[r²SCAN+rVV10] distorted bare cubic TaN(100) surface, ethanol adsorbed, 1.54 nm² surface unit cell (remark: a structure isn't fully relaxed; the ideal slab's distortion is peculiar to this cell): d_min(O_molecule–Ta_surface) = 2.23 Å, d_min(H_molecule–N_surface) = 2.07 Å, total Bader charge of the adsorbed molecule = -0.02 e